According to HSE06 on r2SCAN geometries, an O atom (bonded to 2 Ga and 1 Zn; 3.03 Å from the defect) at interstitial H (charge +1; as a hydroxyl; nearest metals Ga at 2.3 Å, Ga at 2.4 Å, Zn at 2.5 Å, Zn at 2.6 Å and Ga at 3.1 Å) in amorphous In-Ga-Zn oxide (In:Ga:Zn = 1:4:1) (remark: such values missed their lab check; a learned potential made the glass; the sign means little, as η is near 1) has a nuclear quadrupole coupling constant C_Q of ¹⁷O of -5.10 MHz.
At the r2SCAN+rVV10 level, the band of the W-O stretch of O bonded to Ga and W (mixed with the Ga-O stretch of O bonded to Ga and W; one mode per cell) at the reacting site after the step O-H* + WF6 → O-WF5* + HF on amorphous InGaZnO4 surface with 6.9 OH groups per nm² (simulation cell of 1.2 nm²) (remark: not checked against measurements; one small patch, and a learned potential made the glass; the product may have lower forms) shows an IR intensity per cell from the dynamic dipole normal to the surface of 33 km/mol.
At the r2SCAN with HSE06 band edges level, a Pt_Al center in InAlP2 (space group P-4m2) (optimal growth conditions for doping, Pt at -1.34 eV and Al at -0.98 eV on a chemical-potential scale where the pure elements are 0) (remark: the defect may not keep this charge in a larger cell; not checked against measurements) shows an E_f(q = +3, EF = E_VBM) of 2.34 eV.
At the PBE0-D3(BJ)//ωB97X-D3(BJ) level, the gas-phase ligand exchange MoO2(acac)2 + SiH3N(CH3)2 → MoO2(N(CH3)2)(acac) + SiH3OC(CH3)(CHC(CH3)(O)) (acac: acetylacetonate) (remark: not checked against measurements) shows a ΔH_rxn at 298 K of 46.4 kJ mol⁻¹.